DFT results

Crystal; System; Functional; Remark; Change in adsorption energy from the clean surface (positive if weaker) [eV]
CHOH adsorbed on Ru(0001) precovered with 1.9 chd per nm²; 1.59 nm² cell, chd: 1,3-cyclohexadiene; optB88-vdW//rev-vdW-DF2; "the same calculation in rev-vdW-DF2 missed its lab check on clean surfaces; an adsorbed state may be short-lived; the clean surface's cell may differ in width"; 0.08